crystal & symmetry & case & theory & remark & result \\
\hline
BaPd2As2 & P4/mmm & - & r²SCAN & - & resistivity at 300 K of a square wire 8 nm wide in r2SCAN 37.3 μΩ cm \\
BaSrGeO$_4$ & Pnma & - & r²SCAN & - & electron effective mass 0.42 electron masses \\
KNaCl$_2$ & Imma & - & r2SCAN+rVV10 & without LO-TO splitting & highest zone-center phonon 215 cm⁻¹ \\
LiHoS2 & R-3m & temperature: 300, carriers: holes, doping: 19 & perturbation theory (PBEsol) & - & electronic permittivity, as AMSET was given it 6.2 \\
Ru2Os4B7H & P63/mmc & - & time-dependent r2SCAN & - & main peak of electron energy loss by TDDFT 29.1 eV \\
KCrTe & P4/nmm & - & r2SCAN+rVV10, averaged at 300 K & - & mean hole mass 1.01 mₑ \\
Li$_2$Te & Pn$\bar{3}$m & - & r²SCAN & - & magnetic moment 0.00 μB per atom \\
MgZrS$_2$ & P6$_3$/mmc & - & r²SCAN & - & computed least direct gap 1.23 eV \\